{"formula": "NiCuAg2", "sg": "#12", "xc": "DFT-PBEsol", "average distance from Ag to its 12 nearest neighbors [Å]": 2.696}
{"formula": "Ni8AgAu", "sg": "#10", "xc": "DFT (r2SCAN)", "average distance from Ag to its 12 nearest neighbors [Å]": 2.672, "average distance from Au to its 12 nearest neighbors [Å]": 2.666}
{"formula": "Cu2Ag2In", "sg": "#8", "xc": "DFT (r2SCAN)", "average distance from Ag to its 12 nearest neighbors [Å]": 2.842, "average distance from Cu to its 12 nearest neighbors [Å]": 2.824}
{"formula": "AgAu3Sn", "sg": "Cm", "xc": "DFT (r2SCAN)", "average distance from Ag to its 12 nearest neighbors [Å]": 2.973, "average distance from Au to its 12 nearest neighbors [Å]": 2.974}
{"formula": "Ti2Ag5Au", "sg": "#65", "xc": "DFT (r2SCAN)", "average distance from Ag to its 12 nearest neighbors [Å]": 2.887}
{"formula": "Ag4AuSn", "sg": "#5", "xc": "DFT (r2SCAN)", "average distance from Ag to its 12 nearest neighbors [Å]": 2.956}